We ran LDA on Bi4SeS2Te3 in Pm (remark: doubtful: it includes the strain energy of another functional's geometry) and found that its enthalpy of mixing ΔH_mix from the R3m end members Bi4Se3Te3 and Bi4S3Te3 is 0.208 meV per atom.